DFT results

[r²SCAN] an O vacancy near the interface of amorphous Al2O3 on amorphous InGaZnO4, 6.4 Å into the amorphous InGaZnO4 from interface 1 (remark: one site in one model; one charge is only metastable; the glass itself may hold the carrier; the defect moves or rebonds away from this site; a lower structure may be missing; the same calculation in HSE06 missed its lab check): +2/0 trap level above the valence band edge of amorphous InGaZnO₄ = 2.11 eV
[HISS] V_O + 2 Cl near the a-SiO₂/a-InGaZnO₄ interface, 0.8 Å into the amorphous InGaZnO4 from interface 1 (remark: one site in one model; a metastable level in HSE06; includes a wider rearrangement of the stack; its depth differs with its charge; the same calculation in HSE06 missed its lab check): +2/+1 trap level above the valence band edge of amorphous InGaZnO₄ = 1.63 eV